First-principles data

Crystal; System; Theory; Remark; W 4f7/2 binding energy (referenced to the Fermi level, calibrated to one measured line) [eV]; W 4f7/2 CLS relative to the substrate component [eV]
bare W(110) slab; "surface W atom (bonded to H and 10 W, and to Si of the adsorbate; level with the adsorbate-free surface's top heavy atom; one of 2 alike) beside the adsorbed product of the step SiH2* → SiH* + H* (earlier: SiH4 dissociates at its bond to H, then the fragment gives H to the face), at a coverage of 0.88/nm²"; RPBE ΔSCF on r²SCAN+rVV10 geometries; "its lab check passed, but had no case like this; the product may have lower forms"; 31.13; -0.26